Simulation summary

Calculations on the initial uptake of methoxo(methyl)bis(methylcyclopentadienyl)hafnium with no inhibitor on bare Cu(111) versus α-cristobalite SiO2(101) with 4.9 Si-H per nm² (precursor at 10 Pa) with transition-state theory on rev-vdW-DF2//r²SCAN+rVV10 (no better than guessing on published processes) (remark: this method missed its lab check on sticking probabilities; first steps on ideal surfaces, not a film's selectivity; the limits are for a further step that takes 1 s or no time; this approach missed its lab check on selectivity; uptake on Cu(111) may be too high) yield a lower limit of log10 of the uptake rate on Cu(111) over that on H-terminated cristobalite at 150 °C of 5.8, a lower limit of log10 of the uptake rate on Cu(111) over that on H-terminated cristobalite at 250 °C of 4.9, a lower limit of log10 of the uptake rate on Cu(111) over that on H-terminated cristobalite at 350 °C of 4.3, an upper bound of lg(r(Cu(111))/r(H-terminated cristobalite)) at T = 150 °C of 19.5, an upper bound of lg(r(Cu(111))/r(H-terminated cristobalite)) at T = 250 °C of 16.0 and an upper bound of lg(r(Cu(111))/r(H-terminated cristobalite)) at T = 350 °C of 13.6.